## As(NMe2)3 adsorbed on α-cristobalite SiO2(101) with 4.9 single silanols per nm², molecular adsorbate, areal density 0.61 nm⁻²
ωB97M-V//r2SCAN+rVV10 results
remark: the same calculation in r2SCAN+rVV10 missed its lab check
E_ads (negative for stable adsorption): -0.98 eV